{"compound": "monoclinic hafnium(IV) oxide", "space_group": "No. 14", "system": "defect pair of Y on the Hf site and La on the Hf site (Y(Hf)–La(Hf)), charge -1, spin 1/2, about C1 symmetry, nucleus: Hf with 7 O at 2.03 to 2.30 Å, 4.0 Å from the atom with the most spin", "method": "DD-PBE0 on HSE06 geometries", "remark": "this charge is never the stable one; the isotropic part lacks core polarization", "Hf-177 isotropic HFCC [MHz]": 7.56, "axial part (A∥ − A_iso)/2 of the ¹⁷⁷Hf hyperfine tensor [MHz]": 3.38}